DFT results

Calculations on hexagonal Fe5Co [P-62m] with HSE06 (remark: doubtful: the reference from which the result counts may be unsound) yield a mixing energy relative to Co and Fe in the P63/mmc structure of 199.8 meV per atom.